Within DFT (r2SCAN), Al8Ir4Sc3 [Fm-3m] is found to have an absorption cross section per unit volume of a small sphere in water from 400 to 700 nm of 16 μm²/μm³ and an absorption cross section per unit volume of a small sphere in water from 700 to 1350 nm of 8.6 μm²/μm³. Within r2SCAN+rVV10, Y4Te3S [Cmmm] is found to have an absorption cross section per unit volume of a small sphere in water from 400 to 700 nm of 25 μm²/μm³ and an absorption cross section per unit volume of a small sphere in water from 700 to 1350 nm of 9.6 μm²/μm³. Within DFT (r2SCAN), Rh2CaB2 [I4/mmm] is found to have an absorption cross section per unit volume of a small sphere in water from 400 to 700 nm of 18 μm²/μm³ and an absorption cross section per unit volume of a small sphere in water from 700 to 1350 nm of 9.3 μm²/μm³. Within DFT (r2SCAN), Au8PdCa3 [R3m] is found to have an absorption cross section per unit volume of a small sphere in water from 400 to 700 nm of 26 μm²/μm³ and an absorption cross section per unit volume of a small sphere in water from 700 to 1350 nm of 4.2 μm²/μm³. AuAgMgSc [F-43m] was studied in DFT (r2SCAN), where its absorption cross section per unit volume of a small sphere in water from 400 to 700 nm equals 32 μm²/μm³ and its absorption cross section per unit volume of a small sphere in water from 700 to 1350 nm equals 4.6 μm²/μm³. Within DFT (r2SCAN), Al3PtLa [Pnma] is found to have an absorption cross section per unit volume of a small sphere in water from 400 to 700 nm of 14 μm²/μm³ and an absorption cross section per unit volume of a small sphere in water from 700 to 1350 nm of 6.0 μm²/μm³. PtMgBa [P4/nmm] was studied in DFT (r2SCAN), where its absorption cross section per unit volume of a small sphere in water from 400 to 700 nm equals 23 μm²/μm³ and its absorption cross section per unit volume of a small sphere in water from 700 to 1350 nm equals 5.8 μm²/μm³. Within DFT (r2SCAN), Ca2AgZn6 [Fm-3m] is found to have an absorption cross section per unit volume of a small sphere in water from 400 to 700 nm of 20 μm²/μm³ and an absorption cross section per unit volume of a small sphere in water from 700 to 1350 nm of 2.0 μm²/μm³. Within r2SCAN+rVV10, Pd2LaBaSb2 [P-3m1] is found to have an absorption cross section per unit volume of a small sphere in water from 400 to 700 nm of 19 μm²/μm³ and an absorption cross section per unit volume of a small sphere in water from 700 to 1350 nm of 6.8 μm²/μm³. Ti4ZnPN2 [P-6m2] was studied in DFT (r2SCAN), where its absorption cross section per unit volume of a small sphere in water from 400 to 700 nm equals 14 μm²/μm³ and its absorption cross section per unit volume of a small sphere in water from 700 to 1350 nm equals 5.4 μm²/μm³. Within DFT (r2SCAN), AlRuMo2 [Immm] is found to have an absorption cross section per unit volume of a small sphere in water from 400 to 700 nm of 7.8 μm²/μm³ and an absorption cross section per unit volume of a small sphere in water from 700 to 1350 nm of 4.7 μm²/μm³. Within DFT (r2SCAN), Hf6MoPt [I4/mmm] is found to have an absorption cross section per unit volume of a small sphere in water from 400 to 700 nm of 13 μm²/μm³ and an absorption cross section per unit volume of a small sphere in water from 700 to 1350 nm of 5.7 μm²/μm³.